DFT results

formula & symmetry & case & functional & result \\
\hline
orthorhombic Sc(CN$_{2}$)Cl & Pmma, No. 51 & - & HSE & calculated E$_{g}$ 3.59 eV \\
orthorhombic NiGe & Pnma & no spin & r²SCAN & bulk modulus B$_{0}$ 149 GPa \\